{"compound": "a-InGaZnO₄ (cooling rate 270 K/ps)", "system": "O atom (bonded to 2 In, 1 Ga and 1 Zn; 3.02 Å from the defect) at an O vacancy (charge 0; the missing O was bonded to 2 In and 1 Ga; nearest metals Ga at 1.1 Å, In at 2.0 Å, In at 3.0 Å, Zn at 3.2 Å and In at 3.6 Å)", "method": "HSE06 on r2SCAN geometries", "remark": "such values missed their lab check; a learned potential made the glass; includes a lasting rearrangement of the glass", "quadrupole coupling C_Q of ¹⁷O [MHz]": 2.88}
{"compound": "non-crystalline In-Zn oxide of metal composition In:Zn = 5:1", "system": "O atom (bonded to 2 In and 2 Zn; 3.30 Å from the defect) at interstitial H (charge -1; as H on metal; nearest metals In at 1.9 Å, In at 1.9 Å, Zn at 2.8 Å, Zn at 2.9 Å and In at 3.1 Å)", "method": "LAK on r2SCAN geometries", "remark": "such values missed their lab check; a learned potential made the glass; usually not the lowest form at this charge; includes a lasting rearrangement of the glass", "quadrupole coupling C_Q of ¹⁷O [MHz]": -1.57}
{"compound": "amorphous In-Ga-Zn-O (In:Ga:Zn = 3:1:2)", "system": "O atom (bonded to 1 In, 1 Ga and 2 Zn at 1.97 to 2.17 Å), defect-free quenched configuration #2", "method": "DFT (r2SCAN)", "remark": "such values missed their lab check; a learned potential made the glass", "quadrupole coupling C_Q of ¹⁷O [MHz]": -2.95, "field-gradient asymmetry η": 0.80}
{"compound": "amorphous In-Ga-Zn-O (In:Ga:Zn = 2:2:1)", "system": "O atom (bonded to 2 In and 1 Ga at 1.86 to 2.16 Å), defect-free quenched configuration #5", "method": "DFT (r2SCAN)", "remark": "such values missed their lab check; a learned potential made the glass", "quadrupole coupling C_Q of ¹⁷O [MHz]": 5.26, "field-gradient asymmetry η": 0.35}
{"compound": "amorphous In-Ga-Zn-O (In:Ga:Zn = 4:1:1)", "system": "O atom (bonded to 2 In and 1 Ga; 3.46 Å from the defect) at interstitial H (charge +1; as a hydroxyl; nearest metals Zn at 2.5 Å, In at 2.6 Å, Ga at 2.6 Å, In at 2.7 Å and In at 3.0 Å)", "method": "DFT (r2SCAN)", "remark": "such values missed their lab check; a learned potential made the glass", "quadrupole coupling C_Q of ¹⁷O [MHz]": 4.44, "field-gradient asymmetry η": 0.49}
{"compound": "non-crystalline In-Ga oxide of metal composition In:Ga = 3:1", "system": "O atom (neighbours Ga at 1.83 Å (which has 4 O), Ga at 1.87 Å (4 O), In at 2.27 Å (6 O); 2.13 Å from the defect) at an O vacancy (charge +2; the missing O was bonded to 1 In and 2 Ga; nearest metals Ga at 2.0 Å, Ga at 2.1 Å, In at 2.2 Å, Ga at 3.2 Å and In at 3.2 Å)", "method": "DFT (r2SCAN)", "remark": "such values missed their lab check; a learned potential made the glass", "quadrupole coupling C_Q of ¹⁷O [MHz]": 5.33, "field-gradient asymmetry η": 0.39}
{"compound": "amorphous In-Ga-Zn-O (In:Ga:Zn = 1:2:1)", "system": "O atom (bonded to 2 Ga and 1 Zn at 1.85 to 1.95 Å), defect-free quenched configuration #3", "method": "DFT (r2SCAN)", "remark": "such values missed their lab check; a learned potential made the glass", "quadrupole coupling C_Q of ¹⁷O [MHz]": 5.11, "field-gradient asymmetry η": 0.60}
{"compound": "non-crystalline In-Ga oxide of metal composition In:Ga = 1:5", "system": "O atom (bonded to 3 In and 1 Ga; 2.57 Å from the defect) at an O vacancy (charge +2; the missing O was bonded to 2 In and 2 Ga; nearest metals Ga at 2.0 Å, In at 2.4 Å, In at 3.0 Å, Ga at 3.1 Å and In at 3.3 Å)", "method": "LAK on r2SCAN geometries", "remark": "such values missed their lab check; a learned potential made the glass; includes a lasting rearrangement of the glass; the sign means little, as η is near 1", "quadrupole coupling C_Q of ¹⁷O [MHz]": -3.25}
{"compound": "amorphous In-Ga-Zn-O (In:Ga:Zn = 4:2:3)", "system": "O atom (bonded to 1 In and 2 Ga at 1.82 to 2.09 Å), defect-free quenched configuration #5", "method": "LAK on r2SCAN geometries", "remark": "such values missed their lab check; a learned potential made the glass", "quadrupole coupling C_Q of ¹⁷O [MHz]": 5.26}
{"compound": "amorphous In-Ga-Zn-O (In:Ga:Zn = 1:3:2)", "system": "O atom (bonded to 1 In and 2 Zn at 1.88 to 2.12 Å), defect-free quenched configuration #2", "method": "r2SCAN with semicore states", "remark": "such values missed their lab check; a learned potential made the glass", "quadrupole coupling C_Q of ¹⁷O [MHz]": 6.00}
{"compound": "non-crystalline In-Ga oxide of metal composition In:Ga = 1:1", "system": "O atom (bonded to 3 Ga; 3.03 Å from the defect) at an O vacancy holding one H (charge +1; as H on metal; the missing O was bonded to 1 In and 2 Ga; nearest metals Ga at 1.8 Å, Ga at 2.2 Å, In at 2.5 Å, Ga at 2.8 Å and In at 3.6 Å)", "method": "DFT (r2SCAN)", "remark": "such values missed their lab check; a learned potential made the glass", "quadrupole coupling C_Q of ¹⁷O [MHz]": 4.04, "field-gradient asymmetry η": 0.11}
{"compound": "amorphous Ga₂O₃ (a-Ga₂O₃)", "system": "O atom (bonded to 3 Ga; 3.67 Å from the defect) at an O vacancy holding one H (charge -1; as H on metal; the missing O was bonded to 3 Ga; nearest metals Ga at 1.8 Å, Ga at 1.9 Å, Ga at 2.4 Å, Ga at 3.3 Å and Ga at 3.6 Å)", "method": "DFT (r2SCAN)", "remark": "such values missed their lab check; a learned potential made the glass; metals trap two of the electrons, and in HSE06 such forms are almost never as stable as charge +1", "quadrupole coupling C_Q of ¹⁷O [MHz]": 4.08, "field-gradient asymmetry η": 0.09}
{"compound": "non-crystalline In-Ga oxide of metal composition In:Ga = 1:2", "system": "O atom (bonded to 1 In and 3 Ga; 3.25 Å from the defect) at interstitial H (charge +1; as a hydroxyl; nearest metals Ga at 2.3 Å, In at 2.5 Å, In at 2.5 Å, Ga at 2.7 Å and Ga at 2.9 Å)", "method": "HSE06 on r2SCAN geometries", "remark": "such values missed their lab check; a learned potential made the glass", "quadrupole coupling C_Q of ¹⁷O [MHz]": 2.56}
{"compound": "amorphous In-Ga-Zn-O (In:Ga:Zn = 2:1:3)", "system": "O atom (bonded to 3 In and 1 Ga at 1.85 to 2.39 Å), defect-free quenched configuration #1", "method": "HSE06 on r2SCAN geometries", "remark": "such values missed their lab check; a learned potential made the glass", "quadrupole coupling C_Q of ¹⁷O [MHz]": -3.30}
{"compound": "amorphous In-Ga-Zn-O (In:Ga:Zn = 2:1:1)", "system": "O atom (bonded to 2 In, 1 Ga and 1 Zn; 3.27 Å from the defect) at an O vacancy holding two H (charge +2; as one H on metal and a hydroxyl; the missing O was bonded to 1 In, 1 Ga and 2 Zn; nearest metals In at 1.8 Å, Zn at 2.0 Å, Zn at 2.2 Å, Ga at 2.4 Å and Zn at 3.6 Å)", "method": "HSE06 on r2SCAN geometries", "remark": "such values missed their lab check; a learned potential made the glass", "quadrupole coupling C_Q of ¹⁷O [MHz]": -3.27}
{"compound": "amorphous In-Ga-Zn-O (In:Ga:Zn = 1:1:4)", "system": "O atom (bonded to 1 In, 1 Ga and 2 Zn; 3.20 Å from the defect) at interstitial H (charge -1; as H on metal; nearest metals Zn at 1.6 Å, Zn at 1.7 Å, Zn at 2.9 Å, Ga at 3.2 Å and In at 3.5 Å)", "method": "HSE06 on r2SCAN geometries", "remark": "such values missed their lab check; a learned potential made the glass; usually not the lowest form at this charge; includes a lasting rearrangement of the glass", "quadrupole coupling C_Q of ¹⁷O [MHz]": -2.21}
{"compound": "non-crystalline In-Zn oxide of metal composition In:Zn = 1:1", "system": "O atom (bonded to 3 In and 1 Zn; 3.15 Å from the defect) at an O vacancy (charge +2; the missing O was bonded to 1 In and 3 Zn; nearest metals Zn at 2.0 Å, Zn at 2.2 Å, Zn at 2.5 Å, In at 2.6 Å and Zn at 3.4 Å)", "method": "DFT (r2SCAN)", "remark": "such values missed their lab check; a learned potential made the glass", "quadrupole coupling C_Q of ¹⁷O [MHz]": -2.57, "field-gradient asymmetry η": 0.39}
{"compound": "amorphous In-Zn oxide (In:Zn = 1:3)", "system": "O atom (bonded to 4 Zn; 3.16 Å from the defect) at an O vacancy holding one H (charge -1; as H on metal; the missing O was bonded to 1 In and 3 Zn; nearest metals In at 1.4 Å, Zn at 1.8 Å, Zn at 2.1 Å, Zn at 2.7 Å and Zn at 3.3 Å)", "method": "DFT (r2SCAN)", "remark": "such values missed their lab check; a learned potential made the glass; it may ionize in a larger cell; metals trap two of the electrons, and in HSE06 such forms are almost never as stable as charge +1", "quadrupole coupling C_Q of ¹⁷O [MHz]": 1.81, "field-gradient asymmetry η": 0.69}
{"compound": "non-crystalline Ga-Zn oxide of metal composition Ga:Zn = 5:1", "system": "O atom (bonded to 2 Ga at 1.77 to 1.78 Å), defect-free quenched configuration #1", "method": "LAK on r2SCAN geometries", "remark": "such values missed their lab check; a learned potential made the glass", "quadrupole coupling C_Q of ¹⁷O [MHz]": -4.45}
{"compound": "amorphous In-Ga-Zn-O (In:Ga:Zn = 5:1:3)", "system": "O atom (bonded to 4 In; 3.08 Å from the defect) at interstitial H (charge -1; as a hydroxyl; nearest metals In at 2.5 Å, In at 2.6 Å, In at 2.6 Å, In at 2.7 Å and Zn at 3.4 Å)", "method": "DFT (r2SCAN)", "remark": "such values missed their lab check; a learned potential made the glass; it may ionize in a larger cell; metals trap two of the electrons, and in HSE06 such forms are almost never as stable as charge +1; includes a lasting rearrangement of the glass", "quadrupole coupling C_Q of ¹⁷O [MHz]": 2.72, "field-gradient asymmetry η": 0.09}
{"compound": "amorphous In-Ga-Zn-O (In:Ga:Zn = 3:2:1)", "system": "O atom (bonded to 3 In and 1 Ga; 2.80 Å from the defect) at an O vacancy holding one H (charge -1; as H on metal; the missing O was bonded to 3 In and 1 Ga; nearest metals Ga at 2.0 Å, In at 2.3 Å, In at 2.3 Å, In at 2.8 Å and Zn at 3.5 Å)", "method": "DFT (r2SCAN)", "remark": "such values missed their lab check; a learned potential made the glass; it may ionize in a larger cell; metals trap two of the electrons, and in HSE06 such forms are almost never as stable as charge +1; includes a lasting rearrangement of the glass", "quadrupole coupling C_Q of ¹⁷O [MHz]": 1.73, "field-gradient asymmetry η": 0.70}
{"compound": "amorphous In-Ga-Zn-O (In:Ga:Zn = 3:1:1)", "system": "O atom (bonded to 4 In; 2.78 Å from the defect) at interstitial H (charge -1; as H on metal; nearest metals Ga at 1.7 Å, In at 1.8 Å, Zn at 2.7 Å, In at 3.2 Å and In at 3.3 Å)", "method": "DFT (r2SCAN)", "remark": "such values missed their lab check; a learned potential made the glass; usually not the lowest form at this charge", "quadrupole coupling C_Q of ¹⁷O [MHz]": -3.37, "field-gradient asymmetry η": 0.80}
{"compound": "non-crystalline In-Ga oxide of metal composition In:Ga = 2:1", "system": "O atom (bonded to 2 In and 1 Ga; to 3 In and 1 Ga without the defect; 2.21 Å from the defect) at an O vacancy (charge +2; the missing O was bonded to 3 In and 1 Ga; nearest metals Ga at 2.1 Å, In at 2.4 Å, In at 2.6 Å, Ga at 3.2 Å and In at 3.3 Å)", "method": "DFT (r2SCAN)", "remark": "such values missed their lab check; a learned potential made the glass; the sign means little, as η is near 1", "quadrupole coupling C_Q of ¹⁷O [MHz]": 3.64, "field-gradient asymmetry η": 0.99}
{"compound": "non-crystalline In-Zn oxide of metal composition In:Zn = 1:5", "system": "O atom (bonded to 1 In and 3 Zn; 3.91 Å from the defect) at interstitial H (charge +1; as a hydroxyl; nearest metals Zn at 2.5 Å, Zn at 2.5 Å, Zn at 2.5 Å, Zn at 2.6 Å and Zn at 2.7 Å)", "method": "DFT (r2SCAN)", "remark": "such values missed their lab check; a learned potential made the glass", "quadrupole coupling C_Q of ¹⁷O [MHz]": 2.78, "field-gradient asymmetry η": 0.44}
{"compound": "non-crystalline In-Zn oxide of metal composition In:Zn = 2:1", "system": "O atom (bonded to 2 In and 1 Zn; to 3 In and 1 Zn without the defect; 2.64 Å from the defect) at interstitial H (charge -1; as H on metal; nearest metals In at 1.8 Å, In at 1.9 Å, Zn at 2.9 Å, In at 3.0 Å and Zn at 3.4 Å)", "method": "DFT (r2SCAN)", "remark": "such values missed their lab check; a learned potential made the glass; usually not the lowest form at this charge", "quadrupole coupling C_Q of ¹⁷O [MHz]": -2.26, "field-gradient asymmetry η": 0.23}